Q: What does PBEsol give for a C dopant on a N site (C_{N}) (next to 3 Al and 3 Y) in YScAl2N4 (R-3m, #166) (1 in 16) (remark: doubtful)?
A: The M_tot per cell is 0.438 μB and the largest atomic spin magnetic moment is 0.110 μB.

Q: What does LDA give for N substituting for O in CsIO3 (R3m) (1 in 27)?
A: The M_tot per cell is 1 μB and the largest atomic spin magnetic moment is 0.753 μB.

Q: What does RPBE give for a P dopant on a S site (P_{S}) (site 2 of 2) in Cd8S4Te3Se (P3m1, #156) (25% P) (remark: doubtful)?
A: The M_tot per cell is 0.019 μB and the largest atomic spin magnetic moment is 0.003 μB.

Task: estimate the r²SCAN result for C substituting for N (next to 1 Al and 3 In) in InAlN2 (P3m1) (12.5% C).
Answer: M_tot per cell 1 μB and largest atomic spin magnetic moment 0.310 μB

Task: estimate the PBEsol result for N substituting for O (next to 1 Si and 1 Ti) in TiSiO4 (P321) (4.17% N).
Answer: M_tot per cell 1 μB

Q: What does PBEsol give for a neutral Al vacancy (V_{Al}) in InAlSb2 (R3m, #160) (28-atom cell) (remark: doubtful)?
A: The M_tot per cell is 0.343 μB and the largest atomic spin magnetic moment is 0.021 μB.

Task: estimate the MS2 result for a Te dopant on a Cl site (Te_{Cl}) (12-fold site) in PbCl2-type BaCl2 (12.5% Te).
Answer: M_tot per cell 1 μB and largest atomic spin magnetic moment 0.450 μB

Q: What does PBEsol give for a neutral P-on-S antisite defect (P_{S}) (site 3 of 4) in KCrP2S7 (C2, #5) (33-atom cell)?
A: The M_tot per cell is 8 μB and the largest atomic spin magnetic moment is 2.773 μB.

Q: What does r2SCAN+D3(BJ) give for As substituting for Se (3-fold site) in BiSbSeTe2 (Cm) (1 in 6) (remark: doubtful: the moment doesn't fit the electron count, so bands are partly filled on this k-mesh)?
A: The M_tot per cell is 0.555 μB and the largest atomic spin magnetic moment is 0.048 μB.

Task: estimate the PBE+D3 result for an I dopant on a Se site (I_{Se}) (site 1 of 3) in In3GaSe3S (P3m1, #156) (1 in 12) (remark: doubtful).
Answer: M_tot per cell 0.101 μB and largest atomic spin magnetic moment 0.017 μB

Q: What does AM05 give for a neutral As-on-Cd antisite in Cd2Sn2AsP3 (C2) (32-atom cell) (remark: doubtful)?
A: The M_tot per cell is 0.001 μB and the largest atomic spin magnetic moment is 0.000 μB.

Task: estimate the PBE+D3(BJ) result for a neutral Zn vacancy (V_{Zn}) (site 3 of 3) in Zn3In2S6 (P3m1, #156) (33-atom cell) (remark: doubtful: the moment doesn't fit the electron count, so bands are partly filled on this k-mesh).
Answer: M_tot per cell 0.815 μB and largest atomic spin magnetic moment 0.048 μB

Task: estimate the PBEsol result for a neutral Ga-on-As antisite (site 1 of 6) in GaAl5As6 (P3m1) (48-atom cell) (remark: doubtful).
Answer: M_tot per cell 0.222 μB and largest atomic spin magnetic moment 0.034 μB

Task: estimate the PBEsol result for Ge substituting for P in β-Mg2P2O7 (C2/m) (16.7% Ge).
Answer: M_tot per cell 1 μB and largest atomic spin magnetic moment 0.240 μB

Q: What does PBEsol give for N substituting for O (site 3 of 3) in Pb2ZrGeO6 (I4mm) (8.33% N)?
A: The M_tot per cell is 0.917 μB.

Task: estimate the PBE result for a Sn dopant on an As site (Sn_{As}) (site 3 of 4) in GaIn3As4 (R3m, #160) (1 in 16) (remark: doubtful).
Answer: M_tot per cell 0.496 μB and largest atomic spin magnetic moment 0.044 μB

Task: estimate the PBE+D3(BJ) result for a N dopant on an O site (N_{O}) in portlandite (CaH2O2) (1 in 12).
Answer: M_tot per cell 1 μB and largest atomic spin magnetic moment 0.563 μB

Q: What does r²SCAN give for a neutral vanadium-on-Hf antisite defect in HfVO4 (Pmn21, #31) (24-atom cell)?
A: The M_tot per cell is 4.999 μB and the largest atomic spin magnetic moment is 1.438 μB.

Task: estimate the LDA result for a Bi dopant on a Ge site (Bi_{Ge}) in KAlGeO4 (P31c, #159) (1 in 6).
Answer: M_tot per cell 1 μB and largest atomic spin magnetic moment 0.246 μB

Q: What does PBEsol give for Ta substituting for Zr in ZrO2 (P42/nmc) (1 in 8)?
A: The M_tot per cell is 0.905 μB and the largest atomic spin magnetic moment is 0.532 μB.

Task: estimate the revPBE result for an In dopant on a Mn site (In_{Mn}) in CdMnS2 (R3m, #160) (25% In).
Answer: M_tot per cell 14.09 μB and largest atomic spin magnetic moment 4.436 μB

Task: estimate the PBEsol+U result for Ag substituting for Ni in half-Heusler ScNiSb (F-43m) (12.5% Ag) (remark: doubtful).
Answer: M_tot per cell 0.002 μB and largest atomic spin magnetic moment 0.000 μB

Task: estimate the PBE result for a neutral N vacancy in BN (Cmc21) (under -3% of biaxial strain in the (10-10) plane, 32-atom cell).
Answer: M_tot per cell 1 μB and largest atomic spin magnetic moment 0.484 μB

Q: What does PBE give for a Ba dopant on a Rb site (Ba_{Rb}) in RbMgH3 (Pm-3m, #221) (1 in 8) (remark: doubtful)?
A: The M_tot per cell is 0.000 μB and the largest atomic spin magnetic moment is 0.000 μB.